First-principles data

Crystal  Space group  Method  Enthalpy of formation [eV/atom]
Sr2NiAl  R3m  HSE  -0.17